crystal & space group & case & functional & result \\
\hline
VSn & #191 & - & DFT-PBEsol & density of states within about 0.2 eV of the Fermi energy 0.851 states/eV per atom; free-carrier plasma energy averaged over all directions 2.909 eV; basal-plane Drude plasma energy ħω_p 3.277 eV; Drude plasma energy ħω_p along the c axis 1.975 eV; direction-averaged resistivity scaling figure of merit (ρ$_{0λ}$) 15.93 10⁻¹⁶ Ω m²; in-plane ρλ product 12.73 10⁻¹⁶ Ω m² \\
Au$_{2}$AgZn & #99 & - & WC & density of states within about 0.2 eV of the Fermi energy 0.270 states/eV per atom; Fermi velocity averaged over the Fermi surface 11.33 10⁵ m/s \\
TiAlSb & #129 & - & DFT-HSE06 & density of states within about 0.2 eV of the Fermi energy 0.648 states/eV per atom \\
Ca$_{2}$PdZn$_{2}$ & #71 & - & DFT-r2SCAN & density of states within about 0.2 eV of the Fermi energy 0.531 states/eV per atom; free-carrier plasma energy averaged over all directions 4.755 eV; direction-averaged resistivity scaling figure of merit (ρ$_{0λ}$) 13.96 10⁻¹⁶ Ω m² \\
Ir4Co & R-3m & - & vdW-DF2 & density of states within about 0.2 eV of the Fermi energy 1.037 states/eV per atom; spin polarization P close to the Fermi level -11.67 %; maximum atom-resolved spin moment 1.532 μ_B \\
lanthanum aluminum germanide & #109 & - & DFT-PBEsol & density of states within about 0.2 eV of the Fermi energy 0.184 states/eV per atom; polycrystalline shear modulus in the Voigt-Reuss-Hill approximation 52.80 GPa; Young's modulus (Voigt–Reuss–Hill average) 129.5 GPa; C11 115.0 GPa; C12 55.54 GPa; C13 51.65 GPa \\
Pt$_{3}$Ni$_{2}$Ag & #123 & - & vdW-DF-C09 & density of states within about 0.2 eV of the Fermi energy 1.349 states/eV per atom; spin polarization P close to the Fermi level -29.64 %; maximum atom-resolved spin moment 0.584 μ_B \\
Hf$_{2}$Ti$_{3}$Pt & #166 & - & DFT-HSE06 & density of states within about 0.2 eV of the Fermi energy 0.896 states/eV per atom; polycrystalline shear modulus in the Voigt-Reuss-Hill approximation 67.85 GPa; Young's modulus (Voigt–Reuss–Hill average) 176.1 GPa; C11 217.1 GPa; C12 89.16 GPa; C13 114.6 GPa \\
tantalum(IV) fluoride & #139 & -3% biaxial strain in the (001) plane & vdW-DF3-opt1 & density of states within about 0.2 eV of the Fermi energy 0.557 states/eV per atom; E$_{strain}$ 28.80 meV/atom; mean in-plane stress (negative in compression) -13.05 GPa \\
Mo2BGe & P63/mmc & - & DFT-PBEsol & density of states within about 0.2 eV of the Fermi energy 0.473 states/eV per atom; polycrystalline shear modulus in the Voigt-Reuss-Hill approximation 105.4 GPa; Young's modulus (Voigt–Reuss–Hill average) 273.5 GPa; C11 321.5 GPa; C12 133.3 GPa; C13 206.3 GPa \\
MgAuZn2 & I4/mmm & - & DFT (LDA) & density of states within about 0.2 eV of the Fermi energy 0.184 states/eV per atom; Fermi velocity averaged over the Fermi surface 11.27 10⁵ m/s \\
Y3LuCo4 & Cm & at 2.5 GPa & DFT-r2SCAN & density of states within about 0.2 eV of the Fermi energy 0.892 states/eV per atom \\
Zr$_{2}$ZnAl$_{3}$ & #166 & - & DFT-PBEsol & density of states within about 0.2 eV of the Fermi energy 0.525 states/eV per atom \\
Fe$_{3}$Al$_{2}$Ge & #164 & - & WC & density of states within about 0.2 eV of the Fermi energy 0.932 states/eV per atom; spin polarization P close to the Fermi level -44.50 %; maximum atom-resolved spin moment 0.405 μ_B \\
Mn$_{3}$FeNi$_{2}$ & #123 & +3% biaxial strain in the (110) plane, other dimensions held & DFT-r2SCAN & density of states within about 0.2 eV of the Fermi energy 0.470 states/eV per atom; spin polarization P close to the Fermi level -35.04 %; maximum atom-resolved spin moment 3.801 μ_B; E$_{strain}$ 12.56 meV/atom; mean in-plane stress (negative in compression) 3.958 GPa \\
HfNiCuAl & #216 & - & DFT-PBEsol & density of states within about 0.2 eV of the Fermi energy 0.437 states/eV per atom; Fermi velocity averaged over the Fermi surface 4.187 10⁵ m/s; polycrystalline shear modulus in the Voigt-Reuss-Hill approximation 55.30 GPa; Young's modulus (Voigt–Reuss–Hill average) 148.9 GPa; C11 211.0 GPa; C12 136.7 GPa \\